First-principles data

Q: What does r²SCAN give for trigonal GeGa3SbS7 [P3m1, #156]?
A: The calculated energy band gap is 0.00 eV.

Q: What does r²SCAN give for pyrochlore La2Ti2O7 [Fd-3m, #227] (under uniaxial strain of +1% in the [110] direction)?
A: The strain energy per atom is 0.879 meV/atom and the uniaxial tensile stress (negative in compression) is 2.402 GPa.